Mo2 S1 Se2 Te1 (P3m1) / PBE+D3(BJ) / length of lattice vector a: 3.298 Å / c lattice constant: 12.79 Å / crystal density: 7.021 g/cm³ / mean nearest-neighbor separation: 2.521 Å
C1 P1 Ti1 W1 (P-6m2), [0001] axis strained uniaxially by +1% / PBE / length of lattice vector a: 3.176 Å / c lattice constant: 11.54 Å / crystal density: 9.049 g/cm³ / mean nearest-neighbor separation: 2.253 Å / shortest C–neighbor distance in the first coordination shell: 2.159 Å / distance from C to its farthest first-shell neighbor: 2.167 Å